DFT results

At the DFT-r2SCAN level, In substituting on the Al site at the (211) twin interface in the θ phase CuAl$_2$ (substituting on the most open Al site, one solute atom per 0.74 nm²) (remark: not checked against measurements) shows a segregation energy relative to a substitutional site in bulk CuAl$_2$ (negative = favorable segregation) of -0.20 eV. At the DFT-r2SCAN level, a Zn atom (bonded to 4 O; 3.82 Å from the defect) at an O vacancy (charge 0; the missing O was bonded to 2 Ga and 1 Zn; nearest metals Ga at 1.6 Å, Ga at 1.7 Å, Zn at 2.7 Å, Ga at 3.4 Å and Zn at 3.5 Å) in a-InGaZnO (In:Ga:Zn = 2:3:1) (remark: not checked against measurements; a learned potential made the glass; with the core hole its sign may differ) shows an initial-state Zn 1s core-level binding energy shift relative to the Zn average in the defect-free film of 0.06 eV and a defect-induced initial-state shift in the Zn 1s binding energy of the same atom of 0.08 eV. At the LAK on r²SCAN geometries level, Zr-doped GaN (P63mc, 2.78% of Ga sites substituted, 1.2×10²¹ cm⁻³) (periodic array of neutral dopants, at the undoped r2SCAN lattice, no spin-orbit coupling) (remark: not checked against measurements) shows a rigid-band E$_F$ − E$_{CBM}$ of the pure host at equal electron concentration of 1.299 eV and a DOS at the Fermi level in the rigid-band approximation (undoped host, same electron density) of 2e+21 per eV per cm³. According to r²SCAN+rVV10, a bilayer of GaSe-type GaInS2 (S-Ga-In-S from the bottom) on PtSe2 with its upper layer shifted 5/12 of the cell's long diagonal from AbC CaaC stacking (sites lettered from the bottom, anions in capitals, strained to a common lattice, AbC AbbA is at 1/3) (remark: not checked against measurements) has an energy relative to AbC AbbA stacking of 10.83 meV per unit cell, an interlayer spacing d (between the facing atomic planes) of 3.165 angstrom and a potential step (top vacuum minus bottom vacuum) of -299.5 mV. According to RPBE//r²SCAN+rVV10, the reaction Al(CO)* + 3 F* → Al vacancy + AlF3(CO)(g) at a top Al atom (originally bonded to 6 F) on sixfold-coordinated site on the α-AlF$_3$ (01$\bar{1}$2) surface (1.92 nm² cell) (remark: not checked against measurements; a state may be metastable) has a desorption energy of the etching product of 2.69 eV. According to DFT-r2SCAN, an O atom (bonded to 3 Ga at 1.80 to 2.22 Å) in amorphous In-Ga oxide (In:Ga = 1:2) (defect-free, quenched sample 3) (remark: such values missed their lab check; a learned potential made the glass) has an oxygen-17 quadrupolar coupling C_Q of 5.03 MHz and a η (EFG) of 0.65. At the DFT-r2SCAN level, F at a vacancy trap on the N sublattice of AlTi$_2$N [P6$_3$/mmc, #194] (F next to 6 Ti) shows a F vibrational energy ħω (lowest of three modes, frozen host lattice) of 39 meV, an intermediate ħω of the three localized F modes in a rigid host lattice of 39 meV and a vibrational quantum hν of F in a rigid host (stiffest of three modes) of 40 meV. At the DFT-HSE06 level, the complex formed by the H interstitial and an Y-for-Ti substitution (H$_\text{i}$–Y$_\text{Ti}$) in anatase (titanium dioxide) (charge +1, spin 1/2, about Cs symmetry, nucleus: O with 3 Ti at 1.92 to 1.99 Å, 2.69 Å from the atom with the most spin, mean of 2 alike) (remark: a lower, rearranged state exists) shows a principal component of A(¹⁷O) with the smallest absolute value of -3.13 MHz, a ¹⁷O principal hyperfine coupling constant (middle by magnitude) of -3.24 MHz, a ¹⁷O A-tensor eigenvalue of largest magnitude of -22.1 MHz and a core spin-polarisation contribution to A$_{iso}$(¹⁷O) of 5.16 MHz.